Simulation summary

Ag2Br4Zn [Fd-3m, No. 227] | r²SCAN+rVV10 | ρ_calc 5.48 g cm⁻³ | energy relative to the most stable decomposition products 25 meV per atom | cohesion energy 2.65 eV atom⁻¹
AgITe2 [P21/c, No. 14] | r²SCAN+rVV10 | ρ_calc 6.07 g cm⁻³ | energy relative to the most stable decomposition products -7 meV per atom | cohesion energy 2.56 eV atom⁻¹